First-principles data

[r²SCAN] tetragonal Ta4W(100) in I4/m, tetragonal, 10.9 Å thin film: surface energy per unit area = 3.12 J m⁻²
[rVV10] monoclinic BiRhBr6 in C2, monoclinic, freestanding sheet, 2 monolayers (remark: doubtful): hole effective mass (harmonic mean over directions) = 3.497 m0
[HISS] tetragonal HfZrGa2 in I41md, tetragonal: computed energy gap = 0.00 eV
[optB88-vdW] rhombohedral Bi in R-3m, K substituting for Bi, 1 in 32 (remark: doubtful: it includes the strain energy of another functional's geometry): ΔE_sub = 0.06 eV
[r²SCAN+D3(BJ)-ATM] hexagonal vanadium digermanide(11-20) in P6222, hexagonal, 4.0 Å thin film: WF = 4.56 eV
[optB88-vdW] orthorhombic Pb8S7Se in Cmmm, orthorhombic, I_S (site 2 of 3), substitution level 1/14: computed largest Eg near the Fermi energy = 0.400 eV, computed energy of the lowest unoccupied state relative to the highest occupied state = 0.000 eV
[HSE06@PBE] low-cristobalite aluminum phosphate(110) in C2221, orthorhombic, 10.2 Å thin film: valence band maximum below the vacuum level = 9.44 eV
[SOGGA] tetragonal Nb8Au(100) in I4/mmm, tetragonal, 9.7 Å thin film: average DOS within approximately ±0.2 eV of the Fermi level = 1.279 states/eV per atom
[HSE06] cubic SrMgRh4 in F-43m, cubic, Cu_Rh, 3.12% Cu substitution (remark: doubtful: the average over energy may be far from the value at the Fermi level itself, and can even change the other way): average DOS within approximately ±0.4 eV of the Fermi level = 0.519 states/eV per atom
[r²SCAN+SOC] tetragonal Ti8Ru3Pd in P4/mmm, tetragonal, V_Ti⁰ (site 3 of 4), 48-site supercell: average DOS within approximately ±0.4 eV of the Fermi level = 0.871 states/eV per atom
[r²SCAN+rVV10] tetragonal Tl2HgSiTe4 in I-42m, tetragonal, V_Hg⁰, 32-atom cell, μi = μi(pure element): E_f = 1.70 eV
[r²SCAN+rVV10] rhombohedral Ni2AuSn4 in R-3m, rhombohedral: average DOS within approximately ±0.4 eV of the Fermi level = 0.347 states/eV per atom
[GGA-PBEsol] orthorhombic RuIrCo4(010) in Amm2, orthorhombic, 5.2 Å thin film: average DOS within approximately ±0.2 eV of the Fermi level = 1.416 states/eV per atom, electron spin polarization in an energy window around EF = -26.11 %, highest spin moment of any atom = 1.868 Bohr magnetons
[LDA] orthorhombic Ta3O7F(010) in Cmmm, orthorhombic, 16.0 Å thin film: computed lowest direct bandgap = 2.409 eV
[MACE-MPA-0+D3(BJ) (machine-learned potential)] tetragonal AgBGeO4 in I-4, tetragonal: GH = 32.01 GPa, Hill Young's modulus EH = 87.90 GPa, elastic tensor component C11 = 182.7 GPa, elastic tensor component C12 = 84.23 GPa, elastic tensor component C13 = 94.11 GPa, elastic tensor component C33 = 135.6 GPa
[SevenNet-l3i5+D3(BJ) (machine-learned potential)] In5Ga3TeSe7 in P3m1, Al substituting for In (site 5 of 5), 1 in 15: ΔE_sub = -0.47 eV